First-principles data

When AcIr2Ga4 (space group Pnma) is calculated with r²SCAN, the calculated density is 11.08 g cm⁻³, the decomposition energy ΔEd (compound minus competing phases) is 4 meV/atom, the energy of cohesion is 4.83 eV per atom and the density of states at the Fermi level is 0.41 per eV per atom.
When tetragonal Li2 O5 Ti1 V1 (space group P4/nmm, tetragonal) is calculated with r²SCAN+U, the calculated density is 3.22 g cm⁻³ and the decomposition energy ΔEd (compound minus competing phases) is 52 meV/atom.
We ran r²SCAN on hexagonal Ca5 Ir19 P12 (space group P-62m, hexagonal) and found that its calculated density is 12.88 g cm⁻³, its decomposition energy ΔEd (compound minus competing phases) is -10 meV/atom, its energy of cohesion is 5.98 eV per atom and its density of states at the Fermi level is 0.34 per eV per atom.
We ran r²SCAN+rVV10 on β-CrAsO₄ and found that its calculated density is 4.79 g cm⁻³, its decomposition energy ΔEd (compound minus competing phases) is 38 meV/atom and its energy of cohesion is 4.86 eV per atom.